Simulation summary

HSE06+D3 run on As1 Cu3 Te4 (I4̄2m) finished: cell volume per atom = 25.2 Å³/atom
r²SCAN run on Cd2 Cu1 Ga1 Te4 (I4̄2m) finished: ρ = 5.79 g/cm^3, energy above the convex hull of competing phases = 25 meV atom⁻¹, energy of cohesion = 2.68 eV per atom
r²SCAN run on Cu1 Mg1 Zn1 (Imma) finished: ρ = 5.72 g/cm^3, energy above the convex hull of competing phases = -19 meV atom⁻¹, energy of cohesion = 2.57 eV per atom, N(E_F) = 0.23 per eV per atom
r²SCAN run on ScMgCo4B4 (P21/m), (101) surface, no spin finished: specific surface energy = 2.22 J m⁻²
r²SCAN run on CeTc4P2 (Cmmm), (010) surface (remark: on (010), next to Ce and P) finished: E_a(H₂* dissociation, r2SCAN) = 0.75 eV, dissociative adsorption barrier of gas-phase H₂ (r2SCAN) = 0.623 eV, DFT-r2SCAN energy of side-by-side H₂ dissociation products = 0.64 eV, transition-state (TS) energy for H₂ splitting at the r2SCAN level = 0.62 eV
r2SCAN+DMFT at 600 K with a fixed double counting run on MnFe4Si3 (Amm2), double counting: fixed, kelvin: 600 finished: magnetic-ion share of the DMFT DOS at the gap edge where that share is smaller (0 if gapless or if a wide band sets the gap) = 0.00 %
DD-RSH-CAM with spin-orbit coupling run on In1 S1 Se1 (P2₁/c) finished: calculated band gap = 2.20 eV
the study of a defect (r2SCAN+rVV10, against HSE06's band edges) run on Ag1 Ga1 Se1 Te1 (I2₁2₁2₁), Sᵢ finished: ΔH_f of the defect at E_F = E_VBM + E_g/2 in its most favorable growth limit = 1.38 eV, ΔE_f of the interstitial (E_F at mid-gap, μ of the pure element) = 0.74 eV
r2SCAN+rVV10 run on zinc diazide(010) (P2₁/c) finished: VBM depth below vacuum = 7.33 eV
r2SCAN (on a learned potential's structures, which DFT didn't relax again where its forces were small, with any size correction from that potential's own relaxations) run on Tm₃Al₅O₁₂ garnet finished: diffusion barrier of interstitial copper along the most favourable path = 0.531 eV
r²SCAN run on Hg1 Te2 Zn1 (P4̄m2) finished: cell volume per atom = 31.8 Å³/atom
the study of a defect (r2SCAN+rVV10, against HSE06's band edges) run on Ga2Te3 (Cc), P on Te's site finished: ΔH_f of the defect at E_F = E_VBM + E_g/2 in its most favorable growth limit = 0.42 eV, ΔH_f of the defect at E_F = E_VBM + E_g/2 on its energetically preferred site, in its most favorable growth limit = 0.42 eV
r²SCAN run on Rh5 Y1(213̄0) (P6/mmm) finished: specific surface energy = 2.04 J m⁻²
HSE06 run on Ag2 As1 Cu1 S4 (I4̄2m) finished: calculated band gap = 1.29 eV
RPBE run on Ba6SnO2 (C2/m), (001) surface finished: energy of nitrogen adsorption with the revised Perdew–Burke–Ernzerhof (RPBE) functional = -0.29 eV
r2SCAN, against HSE06's band edges run on Ba1 Mg1 O2 (P3₁21), Sᵢ finished: donor level below the CBM = 3.35 eV, acceptor ionization energy = 2.68 eV, deepest defect level measured from the nearest band edge = 2.03 eV